crystal  symmetry  system  method  result
GaCd4Ni5  P4/m  -  PET-OMat-S (machine-learned potential)  lowest optical phonon at the zone centre (negative if imaginary) 52.88 cm⁻¹
Al3Ga3As5Sb  P3m1  -2% isotropic strain within the (0001) plane  GFN1-xTB (tight binding)  lowest optical phonon at the zone centre (negative if imaginary) 20.34 cm⁻¹
Sn2PbBaO6  Pmm2  -  MACE-MPA-0 (machine-learned potential)  lowest optical phonon at the zone centre (negative if imaginary) 43.79 cm⁻¹
Pb2TiSnO6  P4mm  -  DFT-PBEsol  lowest optical phonon at the zone centre (negative if imaginary) -90.98 cm⁻¹; mean electronic relative permittivity 6.769; long-wavelength refractive index (mean over directions) 2.602; birefringence (extraordinary less ordinary index) -0.074
SnBaPCl  R3m  -  PET-OMat-S (machine-learned potential)  lowest optical phonon at the zone centre (negative if imaginary) 66.97 cm⁻¹
Ga4P2AsSb  P-42m  -  DFT (LDA)  lowest optical phonon at the zone centre (negative if imaginary) 71.07 cm⁻¹
Co6MoW  P4/mmm  -  EAM (force field)  lowest optical phonon at the zone centre (negative if imaginary) 108.3 cm⁻¹
ScKO2  R-3m  ε_[1-100] = -1.5%, uniaxial  DFT-PBEsol  lowest optical phonon at the zone centre (negative if imaginary) 127.1 cm⁻¹
LaSi  Cmcm  with the lattice vectors of YbSi  PET-OMat-S (machine-learned potential)  lowest optical phonon at the zone centre (negative if imaginary) 104.1 cm⁻¹
VN  P63/mmc  -1% isotropic strain within the (0001) plane  PET-OMat-S (machine-learned potential)  lowest optical phonon at the zone centre (negative if imaginary) 238.9 cm⁻¹
TaScO4  Pnc2  uniaxial strain ∥ [001]: +1.6%, transverse dimensions constant  DFT-PBEsol  lowest optical phonon at the zone centre (negative if imaginary) 130.8 cm⁻¹
InGaAl2O6  R3  -  DFT (LDA)  lowest optical phonon at the zone centre (negative if imaginary) 163.8 cm⁻¹
VNb  Cmmm  +1.2% isotropic strain within the (010) plane  DFT-PBE  lowest optical phonon at the zone centre (negative if imaginary) 147.5 cm⁻¹
Pb2TiRuO6  I4/m  -  MACE-MPA-0 (machine-learned potential)  lowest optical phonon at the zone centre (negative if imaginary) -30.89 cm⁻¹
PdLiKBr4  Pmmm  -  PET-MAD-S 1.6 (machine-learned potential)  lowest optical phonon at the zone centre (negative if imaginary) -154.3 cm⁻¹
Al2BeP2S  P-6m2  -  PET-MAD-S 1.6+D3(BJ) (machine-learned potential)  lowest optical phonon at the zone centre (negative if imaginary) -64.12 cm⁻¹
ZnMg3O4  Cmmm  -2% isotropic strain within the (001) plane  rigid-ion Morse (force field)  lowest optical phonon at the zone centre (negative if imaginary) 176.2 cm⁻¹
SnHfSr2O6  C2/m  -  DFT-PBEsol  lowest optical phonon at the zone centre (negative if imaginary) 73.79 cm⁻¹; mean electronic relative permittivity 4.266; long-wavelength refractive index (mean over directions) 2.065
Zn2AgCo  P4/mmm  +0.5% isotropic strain within the (001) plane  PET-MAD-S 1.6 (machine-learned potential)  lowest optical phonon at the zone centre (negative if imaginary) 94.15 cm⁻¹
Al4P3As  Amm2  -  PET-OMat-S (machine-learned potential)  lowest optical phonon at the zone centre (negative if imaginary) 81.60 cm⁻¹
HfNCl  R-3m  -  PBE+D3(BJ)  lowest optical phonon at the zone centre (negative if imaginary) 106.8 cm⁻¹; mean electronic relative permittivity 5.166; long-wavelength refractive index (mean over directions) 2.273; birefringence (extraordinary less ordinary index) -0.364
GeSi2  P-3m1  +3.6% biaxial strain in the (0001) plane  DFT-r2SCAN  lowest optical phonon at the zone centre (negative if imaginary) 77.89 cm⁻¹
Zn5MgSe3Te3  P3m1  -  CHGNet 0.3.0 (machine-learned potential)  lowest optical phonon at the zone centre (negative if imaginary) 10.97 cm⁻¹
TaC  P63/mmc  -  MACE-MPA-0 (machine-learned potential)  lowest optical phonon at the zone centre (negative if imaginary) 124.5 cm⁻¹